Computed values

Task: estimate the HSE06 hybrid DFT result for a neutral vacant Nb site in tetragonal Nb1 Si2 Ti2 (space group P4/mbm) (30-atom cell).
Answer: density of states within about 0.4 eV of the Fermi level 0.441 states/eV per atom